Si, W_{Si}, charge -1, spin 1/2, about D2d symmetry, nucleus: Si with 4 Si at 2.35 to 2.36 Å, 3.88 Å from the atom with the most spin, mean of 8 alike / DD-PBE0 on HSE06 geometries / net spin on the atom (in its Voronoi cell) 0.005 electrons